Calculated properties

## Pb5Nb3O12F (P63/m)
DFT (r2SCAN) results
ρ_calc: 6.96 g cm⁻³
energy relative to competing phases: 98 meV atom⁻¹
atomization energy per atom: 5.40 eV/atom

## Pb₉Zr₄Ti₃O₂₄ (No. 107), no spin
r2SCANh results
ρ_calc: 8.22 g cm⁻³